| Crystal | Space group | System | Functional | Remark | E_form [eV atom⁻¹] |
|---|---|---|---|---|---|
| CdZnGa4O8 | F-43m | - | DFT-LDA | doubtful: it includes the strain energy of another functional's geometry | -1.95 |
| SiP2O7 | P63/m | started as P63/m | MACE-MPA-0+D3(BJ) (machine-learned potential) | - | -2.52 |
| Ge2BiSbTe5 | R3m | - | r2SCAN+rVV10 | doubtful: it includes the strain energy of another functional's geometry | -0.11 |
| Sc5In2N7 | C2/m | C2/m ordering, 38% unlike pairs | RPBE | doubtful: it includes the strain energy of another functional's geometry | -1.07 |
| BaCaTi2O6 | Amm2 | - | SevenNet-l3i5+D3(BJ) (machine-learned potential) | - | -3.18 |
| TaNb4C5 | P-6m2 | - | PET-OMat-S (machine-learned potential) | - | -0.16 |
| NiZnSnO4 | Imma | - | PBE+U | - | -1.79 |
| NaFe2Ge3O9 | P-1 | - | PBE+U | - | -1.96 |
| W2IrNi | Pmm2 | - | MACE-MPA-0 (machine-learned potential) | - | -0.11 |
| Hf3ZrN4 | C2/c | - | PET-OMAD-S (machine-learned potential) | - | -1.95 |
| Zr3MoN2 | Imm2 | - | MACE-MPA-0 (machine-learned potential) | - | -1.03 |
| CuCl | - | sheet | PET-OMat-S (machine-learned potential) | - | -0.49 |
| SnC | P63mc | - | PET-OMat-S (machine-learned potential) | - | 0.74 |
| AuGaAl | F-43m | - | revPBE | - | -0.32 |
| Ba3GeS4 | Pm-3m | - | DFT (PBEsol) | - | -1.49 |
| Na4PNI2 | P3m1 | - | PBE+D3 | doubtful: it includes the strain energy of another functional's geometry | -0.80 |
| PbCdSe2 | P-6m2 | - | DFT-LDA | - | -0.22 |
| CdZn4S4Te | R3m | - | DFT (PBE) | - | -0.63 |
| Y4PS3 | Pm-3m | - | DFT (PBEsol) | - | -2.10 |
| IrInAs | F-43m | - | TPSS | - | -0.01 |
| Hf3Nb3C2N4 | C2/m | C2/m ordering, 33% unlike pairs | DFT (PBEsol) | - | -1.38 |
| ScGaAl2N4 | P3m1 | P3m1 order with 30% unlike pairs | MACE-MPA-0 (machine-learned potential) | - | -1.22 |
| LiSbTe2 | R-3m | - | PW91 | doubtful: it includes the strain energy of another functional's geometry | -0.44 |
| BaPbF6 | R-3m | - | SCAN | doubtful: it includes the strain energy of another functional's geometry | -2.91 |